Computed values

the aqueous equilibrium [Cu(H2O)4]⁺ + SO4²⁻ ⇌ [Cu(SO4)(H2O)3]⁻ + H2O (ligand, in any protonation state: sulfate) was studied in LC-ωPBE-D3(BJ)/SMD//B3LYP-D4 with no outer waters (remark: the same calculation in ωB97M-V/SMD missed its lab check; the method's mean absolute error on like measurements is 8.8 log units), where its log10 of the binding constant at 25 °C equals 6.8.

an isolated pair of neutral Zn and Hf atoms (lowest electronic state found, spin-unrestricted) was studied in scalar-relativistic r2SCAN, where its net number of unpaired spins (1.5 Å apart) equals 4, its net number of unpaired spins (1.6 Å apart) equals 4, its net number of unpaired spins (1.8 Å apart) equals 4, its net number of unpaired spins (2 Å apart) equals 4 and its net number of unpaired spins (2.6 Å apart) equals 2.

Within one-shot HSE06 on r2SCAN+rVV10 orbitals and geometries, an unsupported 8-cation-layer (101) slab cleaved from ferroelectric o-Hf0.5Zr0.5O2 (Pca21) (spontaneous polarization along c, Hf and Zr on alternating atomic planes, 2:1 F-for-O exchange, 3 O replaced per 37 Å² of each surface) (remark: not checked against measurements) is found to have an energy of the crystal that it was cut from relative to the bulk monoclinic (P21/c) phase of 66.1 meV per cation and a change in ionisation energy from the bare film (from the bulk band edge, mean of both faces) of 2.72 eV.

the reaction Co(EtCp)* → Co(cyclo[C(CHCH3)CHCHCHCH])* + H* on Si-terminated CoSi2(111) was studied in harmonic transition-state theory on rev-vdW-DF2 (remark: this method missed its lab check on barriers), where its log10 of the forward rate constant in s⁻¹ (200 °C) equals 3.9, its log10 of the forward rate constant in s⁻¹ (300 °C) equals 5.5, its log10 of the forward rate constant in s⁻¹ (400 °C) equals 6.7 and its log10 of the backward rate constant in s⁻¹ (300 °C, per site at unit coverages) equals 6.2.

The initial uptake of tricarbonyl(trimethylenemethane)ruthenium after the inhibitor benzaldehyde (100 Pa; a layer with a one-molecule gap in each cell wherever it stays) on bare Ru(0001) vs. a-SiO2 (4.1 OH/nm²) (precursor pressure of 10 Pa) was studied in transition-state theory on r2SCAN+rVV10 (no better than guessing on published processes) (remark: this method missed its lab check on sticking probabilities; first steps on ideal surfaces, not a film's selectivity; one patch of a glass that a learned potential made; the limits are for a further step that takes 1 s or no time; the reference surface relaxed to a lower form; the slab has a lower form; this approach missed its lab check on selectivity; uptake on Ru(0001) may be too high), where its lower limit of log10 of the uptake rate on Ru(0001) over that on SiO2 (250 °C) equals 5.6, its lower limit of log10 of the uptake rate on Ru(0001) over that on SiO2 (350 °C) equals 4.8, its upper limit of log10 of the uptake rate on Ru(0001) over that on SiO2 (250 °C) equals 7.1 and its upper limit of log10 of the uptake rate on Ru(0001) over that on SiO2 (350 °C) equals 8.1.

MoO2Cl2 adsorbed on a full inhibitor layer of ethanol (bound by EtOH + OH* → C2H5O* + H2O; 3.4 per nm²), less one molecule per cell, on amorphous WO3 with an OH density of 4.1 nm⁻², as a model of native W oxide (supercell area 1.46 nm², p_gas = 10 Pa) was studied in transition-state theory on r2SCAN+rVV10 (remark: not checked against measurements; one patch of a glass that a learned potential made; with estimated vibrations), where its log10 of the equilibrium fractional coverage by the intact molecule, ignoring reactions (400 °C) equals -8.3.

the reaction CH3CHCH2* → CH3CHCH* + H* on Si-terminated C49-TiSi2(021) (axes a < c < b) was studied in optB88-vdW//rev-vdW-DF2 (remark: not checked against measurements), where its reaction energy (each species adsorbed separately) equals -0.20 eV.

Within ωB97M-V//ωB97X-D3(BJ), the loss of F⁻ from GeFBr3 on gas-phase electron attachment to leave neutral GeBr3 (remark: not checked against measurements) is found to have a thermochemical threshold energy at 0 K of 1.59 eV.